DFT results

[rev-vdW-DF2] PtTe (R3̄m, No. 166), +2.4% uniaxial strain along [1-100]: mean density of states in a window of roughly ±0.2 eV centred on EF = 0.520 states/eV per atom, mean Fermi speed = 7.152 10⁵ m/s, elastic strain energy = 3.562 meV per atom, axial stress under uniaxial loading (tensile positive) = 1.954 GPa
[r²SCAN] Sr4Se3S (Pm-3m): ρ_calc = 4.269 g/cc, nearest-neighbor distance averaged over all atoms = 3.111 Å, cell parameter a = 6.223 Å, S–neighbour distance averaged over the 6 closest atoms = 3.111 Å, Se–neighbour distance averaged over the 6 closest atoms = 3.111 Å